Simulation summary

wurtzite ZnO (P63mc), N on O's site next to S on O's site, charge +2, spin 1/2, about C1 symmetry, nucleus: S with 1 N at 1.67 Å and 3 Zn at 2.33 to 2.38 Å, part of the defect, 1.67 Å from the atom with the most spin; DD-PBE0 on HSE06 geometries; C_Q(³³S) 31.1 MHz; net unpaired spin inside the atomic Voronoi polyhedron 0.338 electrons
the reaction SiH3CH3* → CH3* + SiH3* on Si-terminated NiSi2(111) precovered with 9.5 Cl per nm², 1.15 nm² cell; RPBE//rev-vdW-DF2 (remark: the barrier may be too high, as the path starts above the reactants' lowest state; the surface itself rearranges; the layer rearranges into a higher form than its reference, and a lower one may exist); E_TS − E(gas-phase reactant) 4.46 eV; change in apparent activation energy relative to the clean surface, both measured from the gas phase 2.49 eV
Co in place of Si at the coincidence-lattice heterointerface of C54 TiSi2(001) and a graphene bilayer, one solute atom per 0.59 nm², matched at 1:4 surface cells, rotated by 0.1°, graphene strained by -2.8% and -3.4%, with a the shortest axis and c the longest; RPBE+D4 (remark: the same calculation in r2SCAN missed its lab check; an idealized interface, with no sites tried inside the graphene; the fracture surfaces are metastable); effect of solute on work of separation, per solute atom, Rice-Wang (positive = cohesion-enhancing, negative = embrittling), TiSi2-side fracture surface carrying the solute 0.15 eV
initially adsorbate-free TiN(100) slab with Cl added at an areal density of 1.4 nm⁻², recoil ejection of TiCl from the surface, kick along the outward normal to the group TiCl as a whole, which has 5 Ti-N bonds to the surface and whose Ti lies 2.35 Å below the highest atom, 0.71 nm² cell at 0 K; r2SCAN molecular dynamics (remark: not checked against measurements; the threshold for a recoil of one of its atoms alone could be quite different); recoil energy threshold 8.51 eV; ratio of threshold recoil energy to frozen-atom removal energy 1.03
Ir(acac)(CO)2* → Ir(CO)2* + acac* step on iridium (111) precovered with 23.0 B per nm², 1.61 nm² cell, acac: acetylacetonate; r2SCAN+rVV10//rev-vdW-DF2 (remark: the same calculation in rev-vdW-DF2 missed its lab check on clean surfaces' barriers; the layer has a lower arrangement that the search missed; the search may have missed a lower arrangement of the layer; DFT didn't follow the whole path); forward activation barrier from the adsorbed reactant 0.79 eV; E_TS − E(gas-phase reactant) -2.04 eV; change in apparent activation energy relative to the clean surface, both measured from the gas phase 0.36 eV
Si0.5Ge0.5(100)-(2×1), with one Cl on each dimer atom, etch step (*Ge)(*Si)(*SiCl)GeCl + Cl(g) → (*Si)(*SiCl)GeCl2 + *Ge• (Cl• breaking the Ge-Ge back bond), at a site where one Ge atom starts bonded to Cl at 2.16, Si at 2.41, Si at 2.47, Ge at 2.44 Å, 1.22 nm² cell; HSE06-D3(BJ)//r2SCAN+rVV10 (remark: this method missed its lab check on barriers; a structure isn't fully relaxed; its electronic state is in doubt; one random arrangement of the alloy; other bonds change too; semilocal DFT tends to lower or remove radicals' barriers; the saddle may be that of another motion); activation barrier from an intermediate 0.38 eV; reverse barrier from an intermediate 1.25 eV; overall activation barrier (maximum energy increase from any state to a subsequent one) 0.38 eV
beta-gallium oxide, H_i–O_i complex, net spin 0 μB at charge +1 and 1 μB at charge 0; DD-r2SCAN (remark: one charge is never the lowest (negative U)); mass-weighted displacement ΔQ between charge states +1 and 0 5.18 amu^½ Å; largest atomic displacement between the +1 and 0 charge states 0.69 Å
bixbyite indium oxide (Ia-3), N_O–Sn_In complex, charge +1, spin 1/2, on the In site with 6 O at a mean 2.18 Å, about C1 symmetry, nucleus: Sn with 5 O at 2.07 to 2.11 Å and 1 N at 2.12 Å, part of the defect, 2.12 Å from the atom with the most spin; r2SCAN on HSE06 geometries (remark: the isotropic part lacks core polarization); Fermi contact term of the ¹¹⁹Sn hyperfine interaction 351 MHz; A_dip(¹¹⁹Sn) (A∥ = A_iso + 2A_dip) 8.60 MHz
step CH3OH* → CH3O* + H* on hfac-precovered Rh(211) (1.7 hfac/nm²), 1.78 nm² cell, hfac: hexafluoroacetylacetonate; harmonic transition-state theory on optB88-vdW//rev-vdW-DF2 (remark: the same calculation in rev-vdW-DF2 missed its lab check on clean surfaces' barriers; the layer has a lower arrangement that the search missed; the search may have missed a lower arrangement of the layer; any barrier to entering the layer is left out); decadic logarithm of the reactive sticking coefficient at 300 °C in the absence of blocking by the layer -0.5
clean Ta-terminated θ-TaN(0001), ordered monolayer of the thiol C18H38S (R-SH → RS* + ½ H2, R = octadecyl), 5.38 molecules per nm², 2 per cell; optB88-vdW on rev-vdW-DF2 geometries (remark: not checked against measurements; noisy by about 0.05 eV); Φ_bare 5.26 eV
Co/Si-terminated CoSi2(110) slab with Ni substituted for one of its top-layer Si atoms, Ni relaxes off the site; rev-vdW-DF2 (remark: this method missed its lab check on pure metals; metastable, as the impurity lies lower away from the site); substitution energy relative to bulk Si and ferromagnetic bulk Ni 0.57 eV; impurity segregation energy, E(this site) − E(same site type 3.8 Å deep) -0.38 eV
NH2O⁻ attack in aqueous solution that breaks the Si–Si bond of Si(OH)-Si at a (111)-type corner of a ten-atom silicon cage passivated with hydrogen, 3 further explicit waters, etchant at 1 mol/L, associative path; LC-ωPBE-D3(BJ)/SMD//B3LYP-D4 (remark: this method missed its lab check; no saddle was found, so a constrained structure stands in for it); ΔG(separated reactants → TS2) for Si–Si bond cleavage at 25 °C 35.8 kJ mol⁻¹
bare Ru(0001), band of the C-C stretch of CH bonded to two C and Ru (the 2nd highest in wavenumber of 4 such; one mode per cell) at the reacting site after the step aniline → NHPh* + H* (aniline dissociates at a bond to H), 1.0 nm² cell; DFT (PBEsol) (remark: not checked against measurements; the product may have lower forms); per-cell infrared absorption intensity for light polarized normal to the surface 0.3 km/mol
gas-phase ligand exchange Rh(acac)(cod) + AlCl3 → Rh(cod)Cl + Al(acac)Cl2, acac: acetylacetonate, cod: 1,5-cyclooctadiene; r2SCAN-D4//ωB97X-D3(BJ) (remark: not checked against measurements); enthalpy of reaction at 298 K -84.2 kJ mol⁻¹
theta-alumina (C2/m), Hf_Al–V_Al complex, charge 0, spin 1, on the Al site with 4 O at a mean 1.77 Å and the Al site with 4 O at a mean 1.77 Å, about Cs symmetry, nucleus: Hf with 6 O at 1.83 to 2.28 Å, part of the defect, 3.36 Å from the atom with the most spin; PBEsol on HSE06 geometries (remark: the ground state is unsure); net unpaired spin inside the atomic Voronoi polyhedron -0.002 electrons
TiAlN2 (I4_1/amd), point defect Mg_Ti, an ordered alloy; RPBE on r2SCAN geometries (remark: not checked against measurements); defect formation energy of dissolved Mg, chemical potentials fixed by bulk Mg and bulk Ti 0.93 eV